Calculated properties

Cu3Ga3Te4Se2 (space group No. 9) | r2SCAN+rVV10 | electron effective mass at 5° from the c axis: 0.095 m0 | electron effective mass along b: 0.097 m0 | electron eff. mass (5° off the (100) normal): 0.098 m0
K2Na3InO4 (space group No. 58) | r²SCAN | electron effective mass along the c axis: 0.39 m0 | electron effective mass along b: 0.40 m0 | effective electron mass in the a direction: 0.41 m0
ZrTi2Ni4Sb4 (space group No. 121) | r²SCAN | electron effective mass in the ab plane: 2.2 m0 | electron effective mass along the c axis: 0.65 m0
MnTi(PO4)2 (space group P21/m) | r2SCAN+U | effective electron mass in the a direction: 7.8 m0 | electron effective mass along b: 11 m0
KDyGe2O6 (space group No. 15) | r²SCAN | effective mass of electrons at an angle of 5° to the normal of the ab plane: 0.39 m0 | m_e* at 5° from a: 0.49 m0 | electron effective mass along b: 0.55 m0
EuMg2OsH8 (space group P-3m1) | r²SCAN | electron effective mass in the ab plane: 0.69 m0 | electron effective mass along the c axis: 0.70 m0
K2SrCl4 (space group No. 55) | r2SCAN+rVV10 | electron effective mass along the c axis: 0.45 m0 | effective electron mass in the a direction: 0.49 m0 | electron effective mass along b: 0.52 m0
TbTmGeCl2 (space group No. 156) | r2SCAN+rVV10 | electron effective mass in the ab plane: 0.21 m0 | electron effective mass along the c axis: 0.97 m0
LiSi2As3 (space group No. 9) | r²SCAN | effective electron mass m*_e (∥ [101]): 0.15 m0 | electron effective mass along b: 0.63 m0 | effective electron mass m*_e (∥ [10−1]): 0.98 m0
CaHBr2 (space group No. 12) | r2SCAN+rVV10 | electron effective mass at 8° from the c axis: 0.71 m0 | electron effective mass along b: 1.1 m0 | electron eff. mass (8° off the (100) normal): 3.2 m0
CsRh(SO4)2 (space group No. 147) | r²SCAN | electron effective mass in the ab plane: 19 m0
AuInSe2 (space group No. 113) | r2SCAN+rVV10 | electron effective mass in the ab plane: 0.92 m0 | electron effective mass along the c axis: 1.4 m0
C9H10ClCuNO3P (space group No. 2) | r2SCAN+rVV10 | effective mass of electrons (25° from the normal to the a–c plane): 2.2 m0 | electron effective mass at 18° from the c axis: 3.7 m0 | electron eff. mass (4° off the (100) normal): 36 m0
Ca2Pb3(AsO4)3Cl (space group No. 176) | r²SCAN | electron effective mass in the ab plane: 2.2 m0 | electron effective mass along the c axis: 0.77 m0
Fr3Mn2Br7 (space group I4/mmm) | r2SCAN+U+rVV10 | electron effective mass in the ab plane: 0.32 m0 | electron effective mass along the c axis: 0.73 m0
TbPSe4 (space group No. 2) | r2SCAN+rVV10 | m_e* at 8° from [110]: 0.52 m0 | m_e* at 17° from [1−10]: 0.65 m0 | electron effective mass at 18° from the c axis: 2.3 m0